{"formula": "BeCo2O4", "sg": "Fd-3m", "xc": "r2SCAN meta-GGA", "r2SCAN electronic dielectric constant": 6.44}
{"formula": "ZrV2O7 (zirconium vanadate)", "sg": "C2/c", "xc": "r2SCAN meta-GGA", "r2SCAN electronic dielectric constant": 3.33}
{"formula": "ZnTiN2 (zinc titanium nitride)", "sg": "P3m1", "xc": "r2SCAN meta-GGA", "r2SCAN electronic dielectric constant": 10.74}
{"formula": "Al5BiSb4", "sg": "R3m", "xc": "r2SCAN meta-GGA", "r2SCAN electronic dielectric constant": 10.55}
{"formula": "Mg2SeS", "sg": "R3m", "xc": "r2SCAN meta-GGA", "r2SCAN electronic dielectric constant": 4.01}
{"formula": "NH4Na2Tl3Be2InAlF14", "sg": "P1", "xc": "r2SCAN meta-GGA", "r2SCAN electronic dielectric constant": 2.71}
{"formula": "K2TaSbO6", "sg": "Fm-3m", "xc": "r2SCAN meta-GGA", "r2SCAN electronic dielectric constant": 4.18}
{"formula": "CsAsO3", "sg": "Cmce", "xc": "r2SCAN meta-GGA", "r2SCAN electronic dielectric constant": 2.43}
{"formula": "MgAl4S7", "sg": "F-43m", "xc": "r2SCAN meta-GGA", "r2SCAN electronic dielectric constant": 4.10}
{"formula": "NaAlTe2", "sg": "I4/mcm", "xc": "r2SCAN meta-GGA", "r2SCAN electronic dielectric constant": 6.62}
{"formula": "MgZnSiO4", "sg": "Pnma", "xc": "r2SCAN meta-GGA", "r2SCAN electronic dielectric constant": 3.04}
{"formula": "GaAlSe3", "sg": "R3m", "xc": "r2SCAN meta-GGA", "r2SCAN electronic dielectric constant": 6.84}